Ga2NiTe4 [P1, No. 1] was studied in r2SCAN+rVV10, where its states at Fermi level with spin-orbit coupling equals 0.11 per eV per atom. C22H34Cu2I2O4S4 [C2/m, No. 12] was studied in r2SCAN+rVV10, where its distance to the next valence band equals 0.13 eV. Sn4GaMg4 [I4/mmm, No. 139] was studied in r²SCAN, where its permittivity at 633 nm (ε1) equals -33 and its permittivity at 633 nm (ε2) equals 28. Within r²SCAN, KScS2O8 [C2/m, No. 12] is found to have a formation energy of -2.21 eV/atom. Within r²SCAN, ScY4Se5 [I4/m, No. 87] is found to have a resistivity times mean free path along worst axis of 12.5 ×10⁻¹⁶ Ω m². RuTiBiO6 [P312, No. 149] was studied in r²SCAN, where its quadrupole coupling size (Ti) equals 6.00 MHz, its highest NQR line (Ti) equals 1.28 MHz, its field gradient Vzz (Ru) equals 1.09 ×10²¹ V/m², its field gradient's asymmetry (Ru) equals 0.09, its quadrupole coupling size (Ru) equals 12.1 MHz and its highest NQR line (Ru) equals 3.62 MHz. C7H20ClO2PSi2 [P-1, No. 2] was studied in r2SCAN+rVV10, where its nearest neighbours (H–O) equals 1.03 Å, its nearest neighbours (H–C) equals 1.09 Å, its nearest neighbours (P–O) equals 1.49 Å, its nearest neighbours (Si–C) equals 1.87 Å and its nearest neighbours (P–Cl) equals 2.05 Å. Within r2SCAN+U, Cu2Te2O5Cl2 [P-4, No. 81] is found to have a field gradient Vzz (Cl) of 11.7 ×10²¹ V/m², a field gradient's asymmetry (Cl) of 0.27, a quadrupole coupling size (Cl) of 23.1 MHz and a highest NQR line (Cl) of 11.7 MHz.